Calculated properties

With DFT-r2SCAN, we obtain for Ca2Zn5Sn [Cmcm] a plasma energy of 3.84 eV, a Fermi velocity vF (rms) of 4.93 ×10⁵ m/s, a bulk resistivity × electron mean free path of 17.5 ×10⁻¹⁶ Ω m², a minimum plasma frequency of 3.31 eV, a highest plasma frequency ωp in any direction of 4.14 eV and a resistivity–mean free path product along the best axis of 15.6 ×10⁻¹⁶ Ω m². With DFT-r2SCAN, we obtain for La3Fe2Ga9 [Immm] a highest spin moment in any atom-centred sphere of 2.68 μ_B. Calculations on HgBeTe2 [Pmc2_1] with r²SCAN+rVV10 shifted to the HSE06 gap yield a real part of the refractive index for E ∥ a at 589 nm of 3.50, an index of refraction along b at a wavelength of 589 nm of 3.57 and an index of refraction for c-polarized light (589 nm) of 3.55. Calculations on La2Ir2Pt2P3 [I-4m2] with DFT-r2SCAN yield a reflection dip wavelength λ_dip of 560 nm and a dip reflectivity R_dip of 38 %. With r²SCAN+U, we obtain for Ca2BiFeO6 [C2/m] a band gap pressure coefficient of 5.9 meV/GPa, a computed slope of Eg versus the natural logarithm of volume of -0.89 eV, a computed change in the smallest direct energy gap per unit volumetric strain of -3.23 eV, a volume scaling exponent of the magnetic moment of 0.02 and a bulk modulus of 150 GPa. With r²SCAN+rVV10, we obtain for Sr2RhPd3Bi4 [P-4m2] a DOS at the Fermi level of 0.57 per eV per atom. With DFT-r2SCAN, we obtain for ordered Mg0.5Cd0.5S [R3m] an elastic modulus c11 of 91.5 GPa, an elastic modulus c12 of 46.9 GPa, an elastic modulus c13 of 40.9 GPa, an elastic modulus c33 of 97.8 GPa, an elastic modulus c44 of 16.3 GPa and an elastic modulus c14 of -8.5 GPa. With DFT-r2SCAN, we obtain for La2Co3Ru [Cm] a highest spin moment in any atom-centred sphere of 1.70 μ_B. Calculations on RhCu3Al6 [Pnnm] with DFT-r2SCAN yield a real dielectric function ε1(633 nm) of 3.6 and an Im(ε) at 633 nm of 23. Calculations on La2Ni16Zn [R3m] with DFT-r2SCAN yield a μ0M of 0.34 T and a spin polarization P at the Fermi energy of -66 %. Calculations on FePdO4 [I41md] with r²SCAN+U yield a ⟨V_Bader⟩(Fe) of 6.9 Å³, a ⟨V_Bader⟩(Pd) of 10.8 Å³ and a ⟨V_Bader⟩(O) of 11.0 Å³. With r²SCAN+rVV10, we obtain for C28H18Br4CuF2N2O2 [C2] a N magnetic moment of 0.05 μ_B, a Cu magnetic moment of 0.62 μ_B and an O magnetic moment of 0.07 μ_B. Calculations on Mn4Ni8Ga3Ge [R-3m] with DFT-r2SCAN yield a Mn 3d partial density of states at the Fermi level per eV per Mn atom of 0.30, a Ni 3d partial density of states at the Fermi level per eV per Ni atom of 0.81, a Ga 4s partial density of states at the Fermi level per eV per Ga atom of 0.052, a Ga 4p partial density of states at the Fermi level per eV per Ga atom of 0.39, a Ge 4s partial density of states at the Fermi level per eV per Ge atom of 0.064 and a Ge 4p partial density of states at the Fermi level per eV per Ge atom of 0.34. With DFT-r2SCAN, we obtain for Cd5(AsO4)3Cl [P6_3/m] a ΔHf of -1.45 eV/atom. Calculations on La3BSe6 [Cmc2_1] with r²SCAN+rVV10 yield an electric field gradient Vzz at B of -0.19 ×10²¹ V/m², a B-site field-gradient asymmetry parameter of 0.05, an unsigned quadrupole coupling constant (QCC) of B of 0.187 MHz and a highest nuclear quadrupole resonance frequency of boron of 0.093 MHz. With DFT-r2SCAN, we obtain for Ti5Ge2Sb2 [Cmce] a plasma energy of 1.78 eV, a Fermi velocity vF (rms) of 2.02 ×10⁵ m/s, a bulk resistivity × electron mean free path of 33.4 ×10⁻¹⁶ Ω m², a minimum plasma frequency of 1.50 eV, a highest plasma frequency ωp in any direction of 1.93 eV and a resistivity–mean free path product along the best axis of 28.2 ×10⁻¹⁶ Ω m². With DFT-r2SCAN, we obtain for Mg5Ag4Ga4 [I4/m] a computed bandgap energy of 0.00 eV. Calculations on Yb3YS6 [P21/m] with DFT-r2SCAN yield a ΔHf of -2.11 eV/atom. With DFT-r2SCAN, we obtain for Sc8IrZn2 [C2/m] an elastic modulus c11 of 118 GPa, an elastic modulus c12 of 48.8 GPa, an elastic modulus c13 of 59.9 GPa, an elastic modulus c22 of 122 GPa, an elastic modulus c23 of 51.5 GPa and an elastic modulus c33 of 118 GPa. With DFT-r2SCAN, we obtain for MoMnB2 [Amm2] a mean net atomic charge of Mo from Bader analysis of 0.76 e, a mean net atomic charge of Mn from Bader analysis of 0.73 e and a mean net atomic charge of B from Bader analysis of -0.75 e. Calculations on Ba3Fe2TiO9 [P63mc] with r²SCAN+U yield a CBM effective mass of 2.10 mₑ. Calculations on C6H12O4S [P2_1] with r²SCAN+rVV10 yield an elastic modulus c44 of 14.4 GPa, an elastic modulus c55 of 7.8 GPa, an elastic modulus c66 of 8.6 GPa, an elastic modulus c15 of 0.9 GPa, an elastic modulus c25 of -0.9 GPa and an elastic modulus c35 of 2.6 GPa. Calculations on Nb2Se3 [P3m1] with r²SCAN+rVV10 yield a DOS at the Fermi level of 0.46 per eV per atom. With r²SCAN+SOC, we obtain for ordered Hf0.5Ti0.5NBr [Pmm2] a r2SCAN band gap with spin-orbit coupling of 1.31 eV.